Calculated properties

V₄WMo₄ (I4/mmm) by r2SCAN meta-GGA -> electrons per atom (filled shells, V 3d) 3.9, band centre from the Fermi level (filled shells, V 3d) -1.57 eV, electrons per atom (filled shells, W 5d) 5.1, band centre from the Fermi level (filled shells, W 5d) -2.18 eV, electrons per atom (filled shells, Mo 4d) 5.3, band centre from the Fermi level (filled shells, Mo 4d) -2.40 eV
BiU₃O₄ (P4/mmm) by r²SCAN+U -> electrons per atom (filled shells, U 5f) 2.9, band centre from the Fermi level (filled shells, U 5f) -1.33 eV, electrons per atom (filled shells, O 2p) 4.7, band centre from the Fermi level (filled shells, O 2p) -5.50 eV
CaAgScTe₃ (P2₁/m) by r²SCAN+rVV10 -> electrons per atom (filled shells, Te 5p) 4.9, band centre from the valence band top (filled shells, Te 5p) -2.62 eV
CrPSe₂S₂ (C2/m) by r²SCAN+rVV10 -> electrons per atom (filled shells, Cr 3d) 4.7, band centre from the valence band top (filled shells, Cr 3d) -1.92 eV, electrons per atom (filled shells, P 3p) 2.9, electrons per atom (filled shells, Se 4p) 4.4, band centre from the valence band top (filled shells, Se 4p) -2.83 eV, electrons per atom (filled shells, S 3p) 4.5
FrZn₂HP₂O₈ (Cmce) by r2SCAN meta-GGA -> electrons per atom (filled shells, O 2p) 5.1, band centre from the valence band top (filled shells, O 2p) -2.81 eV
Sc₃Mn₂RuGe₃ (Amm2) by r2SCAN meta-GGA -> electrons per atom (filled shells, Ge 4s) 1.4, band centre from the Fermi level (filled shells, Ge 4s) -9.28 eV, electrons per atom (filled shells, Ge 4p) 3.4, band centre from the Fermi level (filled shells, Ge 4p) -3.09 eV
BaSO3 (P21/m) by r2SCAN meta-GGA -> electrons per atom (filled shells, Ba 5p) 6.0, band centre from the valence band top (filled shells, Ba 5p) -11.08 eV, electrons per atom (filled shells, S 3p) 2.1, band centre from the valence band top (filled shells, S 3p) -5.31 eV, electrons per atom (filled shells, O 2p) 5.0, band centre from the valence band top (filled shells, O 2p) -3.38 eV
C₁₄H₂₀MnN₂O₁₀ (P-1) by r²SCAN+rVV10 -> electrons per atom (filled shells, N 2p) 2.6, band centre from the valence band top (filled shells, N 2p) -7.05 eV, electrons per atom (filled shells, H 1s) 0.5, band centre from the valence band top (filled shells, H 1s) -7.61 eV, electrons per atom (filled shells, Mn 3d) 5.2, band centre from the valence band top (filled shells, Mn 3d) -1.51 eV
Au₈ZnGe₂ (C2/m) by r2SCAN meta-GGA -> electrons per atom (filled shells, Au 5d) 9.7, band centre from the Fermi level (filled shells, Au 5d) -4.63 eV, electrons per atom (filled shells, Zn 3d) 10, band centre from the Fermi level (filled shells, Zn 3d) -7.55 eV, electrons per atom (filled shells, Ge 4s) 1.7, band centre from the Fermi level (filled shells, Ge 4s) -8.48 eV
Co₂Sn₅ (C2/c) by r2SCAN meta-GGA -> electrons per atom (filled shells, Co 3d) 8.1, band centre from the Fermi level (filled shells, Co 3d) -1.45 eV, electrons per atom (filled shells, Sn 5s) 1.5, band centre from the Fermi level (filled shells, Sn 5s) -7.15 eV, electrons per atom (filled shells, Sn 5p) 2.5, band centre from the Fermi level (filled shells, Sn 5p) -3.59 eV
Ti₃In (Pm-3m) by r2SCAN meta-GGA -> electrons per atom (filled shells, Ti 3d) 2.9, band centre from the Fermi level (filled shells, Ti 3d) -1.48 eV, electrons per atom (filled shells, In 5s) 1.2, band centre from the Fermi level (filled shells, In 5s) -6.39 eV, electrons per atom (filled shells, In 5p) 2.9, band centre from the Fermi level (filled shells, In 5p) -2.43 eV
Ce₂Br₅F₂ (Cmmm) by r²SCAN+U -> electrons per atom (filled shells, Ce 5d) 1.4, band centre from the Fermi level (filled shells, Ce 5d) -2.89 eV, electrons per atom (filled shells, Ce 4f) 1.0, band centre from the Fermi level (filled shells, Ce 4f) -0.64 eV, electrons per atom (filled shells, Br 4p) 5.3, band centre from the Fermi level (filled shells, Br 4p) -1.55 eV
CsErGeSe₃ (P2₁/m) by r²SCAN+rVV10 -> electrons per atom (filled shells, Cs 5p) 6.0, band centre from the valence band top (filled shells, Cs 5p) -8.63 eV, electrons per atom (filled shells, Er 5d) 1.8, electrons per atom (filled shells, Ge 4s) 1.7, band centre from the valence band top (filled shells, Ge 4s) -7.24 eV, electrons per atom (filled shells, Ge 4p) 2.2
Ba3Zn2Ga (C2/c) by r2SCAN meta-GGA -> electrons per atom (filled shells, Ga 4p) 3.6, band centre from the Fermi level (filled shells, Ga 4p) -1.42 eV
C₁₂H₄O₂S₅ (P-1) by r²SCAN+rVV10 -> electrons per atom (filled shells, C 2p) 2.7, band centre from the valence band top (filled shells, C 2p) -5.77 eV, electrons per atom (filled shells, H 1s) 0.7, band centre from the valence band top (filled shells, H 1s) -7.41 eV, electrons per atom (filled shells, O 2p) 4.7, band centre from the valence band top (filled shells, O 2p) -4.96 eV
AgRhS2 (R-3m) by r2SCAN meta-GGA -> electrons per atom (filled shells, Ag 4d) 9.8, band centre from the valence band top (filled shells, Ag 4d) -3.72 eV, electrons per atom (filled shells, Rh 4d) 7.8, band centre from the valence band top (filled shells, Rh 4d) -2.42 eV, electrons per atom (filled shells, S 3p) 4.5, band centre from the valence band top (filled shells, S 3p) -3.55 eV